First-principles data

## pristine Mo(110) slab, band of the N-N stretch of NH2 bonded to Mo and N (mixed with the skeletal bend at Mo bonded to 10 Mo and N; one mode per cell) at the reacting site after the step N2H4 → NHNH2* + H* (N2H4 dissociates at a bond to H), 1.1 nm² cell
r2SCAN+rVV10 results
remark: the product may have lower forms
mean internuclear distance r of the bonds taking part in the stretch: 1.452 angstrom
bond-parallel Cartesian force constant k_∥ between the two bonded atoms: 16.4 eV/Å²
weight of the assigned motion in the band: 70 %

## β-phase Si3N4 (0001) surface with areal densities of 6.0 NH2/nm² and 6.0 NH/nm², band of the Ru-N stretch of NH bonded to Ru and Si (mixed with the skeletal bend at Si bonded to four N; one mode per cell) at the reacting site after the step N-H* + Ru(EtCp)(dmpd) → N-Ru(EtCp)* + Hdmpd (dmpd = 2,4-dimethylpentadienyl), 1.5 nm² cell
DFT (PBEsol) results
remark: the product may have lower forms
mean internuclear distance r of the bonds taking part in the stretch: 1.932 angstrom